Task: estimate the DFT-r2SCAN result for substitutional Ta on the Sc site at the Σ5 (310)[001] symmetric tilt grain boundary in L1₂-ordered Al3Sc (A = 1.06 nm² per solute) (remark: not checked against measurements).
Answer: energy change on moving the solute from a substitutional site in bulk Al3Sc to the most stable segregation site -0.48 eV